| Compound | Case | Method | Remark | Result |
|---|---|---|---|---|
| Ti at the coincidence interface of Cu(111) with Ti(0001) | substituting on the most open Cu site, one solute atom per 0.66 nm², matched at 4:3 surface cells, rotated by 30°, Ti strained by -0.6% and -0.6% | DFT (r2SCAN) | not checked against measurements; an idealized interface, with no sites tried inside the Ti | segregation energy from a substitutional site in bulk Cu (negative if bound) -0.11 eV |
| Ag at the Σ5 (001) twist grain boundary in fcc Cu | substituting on the most open Cu site, one solute atom per 0.64 nm² | DFT (r2SCAN) | this method missed its lab check | segregation energy from a substitutional site in bulk Cu (negative if bound) -0.52 eV |
| Ti at the coincidence interface of Cu(111) with β-Si3N4(0001) | substituting for Cu on the interface plane, one solute atom per 0.50 nm², matched at 9:1 surface cells, rotated by 0°, Si3N4 strained by -0.3% and -0.3% | DFT (r2SCAN) | not checked against measurements; an idealized interface, with no sites tried inside the Si3N4 | segregation energy from a substitutional site in bulk Cu (negative if bound) -0.80 eV |
| Hf at the coincidence interface of Cu(111) with bcc Ta(110) | substituting on the most open Cu site, one solute atom per 0.78 nm², matched at 14:10 surface cells, rotated by 10.2°, Ta strained by 3.1% and -2.7% | DFT (r2SCAN) | not checked against measurements; an idealized interface, with no sites tried inside the Ta | segregation energy from a substitutional site in bulk Cu (negative if bound) -0.28 eV |
| Zr at the Cu/SiO2 coincidence phase boundary, (111) plane of Cu against the O-terminated (0001) plane of α-quartz SiO2 | substituting on the most compressed Cu site, one solute atom per 0.66 nm², matched at 4:1 surface cells, rotated by 0°, SiO2 strained by 2.8% and 2.8% | DFT (r2SCAN) | not checked against measurements; an idealized interface, with no sites tried inside the SiO2 | segregation energy from a substitutional site in bulk Cu (negative if bound) -0.13 eV |
| Zn at the Cu(111)/TiN(111) coincidence interface with Ti-terminated TiN | one solute atom per 0.66 nm², matched at 4:3 surface cells, rotated by 30°, TiN strained by -2.4% and -2.4% | DFT-PBEsol | not checked against measurements; an idealized interface, with no sites tried inside the TiN | segregation energy from a substitutional site in bulk Cu (negative if bound) (most stable site) -0.07 eV |
| interfacial Zn in the Cu(111)/N-TaN(0001) coincidence interface (N-terminated TaN, WC structure type) | substituting on the most compressed Cu site, one solute atom per 0.66 nm², matched at 4:3 surface cells, rotated by 30°, TaN strained by -0.6% and -0.6% | DFT (r2SCAN) | not checked against measurements; an idealized interface, with no sites tried inside the TaN | segregation energy from a substitutional site in bulk Cu (negative if bound) -0.02 eV |
| S at the coincidence-site interface formed by joining Cu(111) to Ru(0001) | substituting on the most open Cu site, one solute atom per 0.72 nm², matched at 13:12 surface cells, rotated by 16.1°, Ru strained by -2.7% and -2.7% | DFT (r2SCAN) | not checked against measurements; an idealized interface, with no sites tried inside the Ru | segregation energy from a substitutional site in bulk Cu (negative if bound) -0.54 eV |
| Cl at the coincidence interface of Cu(111) with two sheets of graphene | most stable interstitial site, one solute atom per 0.66 nm², matched at 12:13 surface cells, rotated by 16.1°, graphene strained by -1.5% and -1.5% | r²SCAN+rVV10 | not checked against measurements; an idealized interface, with no sites tried inside the graphene | segregation energy from a substitutional site in bulk Cu (negative if bound) -1.95 eV |
| Mg at the Cu(111)/α-Al2O3(0001) coincidence interface with Al-terminated α-Al2O3 | most stable interstitial site, one solute atom per 0.72 nm², matched at 13:4 surface cells, rotated by 13.9°, Al2O3 strained by -4.2% and -4.2% | DFT (r2SCAN) | not checked against measurements; an idealized interface, with no sites tried inside the Al2O3; the cell's two interfaces act on each other across the thin layer | segregation energy from a substitutional site in bulk Cu (negative if bound) -1.08 eV |
| Cl atom at the Cu/Ta2N coincidence interface with Cu(111) parallel to Ta-terminated trigonal Ta2N(0001) | one solute atom per 0.72 nm², matched at 13:9 surface cells, rotated by 13.9°, Ta2N strained by -1.2% and -1.2% | DFT (r2SCAN) | not checked against measurements; an idealized interface, with no sites tried inside the Ta2N | segregation energy from a substitutional site in bulk Cu (negative if bound) (most stable site) -0.34 eV |
| Cl at the Cu(111)/3C-SiC(111) coincidence interface with Si-terminated SiC | one solute atom per 0.72 nm², matched at 13:9 surface cells, rotated by 13.9°, SiC strained by -1.4% and -1.4% | DFT-PBEsol | not checked against measurements; an idealized interface, with no sites tried inside the SiC | segregation energy from a substitutional site in bulk Cu (negative if bound) (most stable site) -1.34 eV |